Pd2Si (palladium silicide) (space group P-62m), 0.2 at.% excess Si; RPBE + dilute-defect thermodynamics (remark: the same calculation in r2SCAN missed its lab check on diffusion in compounds; the crystal distorts easily, so it may depend on the cell); effective activation energy at 300 °C of diffusion by the Pd vacancy, formation plus migration (along c) 1.30 eV; effective activation energy at 300 °C of diffusion by the Si vacancy, formation plus migration (along c) 1.78 eV; effective activation energy at 300 °C of diffusion by the Pd interstitial, formation plus migration (along c) 2.05 eV; effective activation energy at 300 °C of diffusion by the Si interstitial, formation plus migration (along c) 0.00 eV
PdSi (palladium monosilicide) (space group Pnma), 0.2 at.% excess Si; r2SCAN + dilute-defect thermodynamics (remark: this method missed its lab check on diffusion in compounds); effective activation energy at 300 °C of diffusion by the Pd vacancy, formation plus migration (along b) 1.66 eV; effective activation energy at 300 °C of diffusion by the Si vacancy, formation plus migration (along b) 2.46 eV; effective activation energy at 300 °C of diffusion by the Pd antisite-vacancy pair, formation plus migration (along b) 5.49 eV; effective activation energy at 300 °C of diffusion by the Pd interstitial, formation plus migration (along b) 4.17 eV; effective activation energy at 300 °C of diffusion by the Si interstitial, formation plus migration (along b) 2.58 eV